## wurtzite GaN (space group P63mc), Ca on Ga's site next to F on N's site, charge 0, spin 1/2, about C1 symmetry
PBEsol on HSE06 geometries results
remark: this charge is never the stable one
net unpaired spin on all calcium atoms combined: 0.07 electrons
net unpaired spin on all fluorine atoms combined: 0.10 electrons
net unpaired spin on all gallium atoms combined: 0.46 electrons
net unpaired spin on all nitrogen atoms combined: 0.37 electrons

## β-gallium sesquioxide, complex formed by a calcium dopant on a gallium site and an indium dopant on a gallium site (CaGa–InGa), defect charge 0, S = 1/2, Ga positions (6 × O, d_avg = 2.00 Å) and (6 × O, d_avg = 2.00 Å), ~C1 point symmetry
HSE06 results
net unpaired spin on all calcium atoms combined: 0.00 electrons
net unpaired spin on all gallium atoms combined: -0.01 electrons
net unpaired spin on all indium atoms combined: 0.00 electrons
net unpaired spin on all oxygen atoms combined: 1.02 electrons